Calculated properties

Ba2ZrSnO6 (#123), V_Ba^0, 30 atoms per supercell
functional: DFT (PBEsol)
remark: doubtful: the moment doesn't fit the electron count, so bands are partly filled on this k-mesh
total spin moment ms of the cell: 0.758 μB
largest atomic spin magnetic moment: 0.045 μB

Cd3Zn2S3Se2 (#8), Bi_S (next to 1 Cd and 3 Zn), sublattice concentration 1/9
functional: DFT (PBE)
remark: doubtful: the moment doesn't fit the electron count, so bands are partly filled on this k-mesh
total spin moment ms of the cell: 0.890 μB
largest atomic spin magnetic moment: 0.392 μB

Ruddlesden–Popper Ba3Zr2O7, As_O (site 1 of 3), sublattice concentration 1/14
functional: DFT (PBE)
remark: doubtful: the moment doesn't fit the electron count, so bands are partly filled on this k-mesh
total spin moment ms of the cell: 0.875 μB
largest atomic spin magnetic moment: 0.718 μB

ordered Al1.5Ga0.5O3 (#8), N_O (site 3 of 6), sublattice concentration 1/24
functional: DFT (PBEsol)
total spin moment ms of the cell: 1 μB
largest atomic spin magnetic moment: 0.452 μB

InGa4AlN6 (#156), V_N^0 (site 5 of 6), 36 atoms per supercell
functional: DFT (LDA)
remark: doubtful
total spin moment ms of the cell: 0.001 μB
largest atomic spin magnetic moment: 0.000 μB

RbAlSiO4 (#173), V_Rb^0, 42 atoms per supercell
functional: DFT (PBEsol)
total spin moment ms of the cell: 1 μB
largest atomic spin magnetic moment: 0.061 μB

CSiO4 (I41md), P substituting for O (1-fold site), 1 in 16
functional: revTPSS
total spin moment ms of the cell: 1 μB
largest atomic spin magnetic moment: 0.262 μB

barium aluminum niobate (#123), V_O^0 (next to 2 Nb), 30 atoms per supercell
functional: DFT (PBE)
remark: doubtful: the moment doesn't fit the electron count, so bands are partly filled on this k-mesh
total spin moment ms of the cell: 1.25 μB
largest atomic spin magnetic moment: 0.096 μB

SnSi4C5 (P3m1), neutral Si vacancy (site 4 of 4), 30-atom cell
functional: DFT (PBEsol)
remark: doubtful: the moment doesn't fit the electron count, so bands are partly filled on this k-mesh
total spin moment ms of the cell: 1.675 μB
largest atomic spin magnetic moment: 0.223 μB

hexagonal lanthanum(III) chloride, V_La^0, 24 atoms per supercell
functional: DFT (r2SCAN)
total spin moment ms of the cell: 3 μB
largest atomic spin magnetic moment: 0.356 μB

copper(I) tetrathiophosphate (#31), P_i^0, 32 atoms per supercell
functional: PBE+D3
total spin moment ms of the cell: 0.962 μB
largest atomic spin magnetic moment: 0.132 μB

In2ScGaO6 (#146), Hg_In (site 2 of 2), sublattice concentration 1/8
functional: r2SCAN+rVV10
total spin moment ms of the cell: 1 μB
largest atomic spin magnetic moment: 0.151 μB

CdZnSSe (P3m1), In substituting for Zn (next to 4 S), 12.5% In
functional: DFT (LDA)
remark: doubtful
total spin moment ms of the cell: 0.001 μB
largest atomic spin magnetic moment: 0.000 μB

GeSi3O8 (C2), Ga substituting for Si (site 1 of 2), 1 in 12
functional: DFT (PBEsol)
total spin moment ms of the cell: 1 μB
largest atomic spin magnetic moment: 0.131 μB

ordered Sc0.75In0.25N (#47), Li_i^0, 32 atoms per supercell
functional: AM05
remark: doubtful
total spin moment ms of the cell: 0.003 μB
largest atomic spin magnetic moment: 0.000 μB

GaAl2N3 (P63mc), neutral N vacancy (next to 1 Al and 3 Ga), 48-atom cell
functional: AM05
remark: doubtful
total spin moment ms of the cell: 0.118 μB
largest atomic spin magnetic moment: 0.024 μB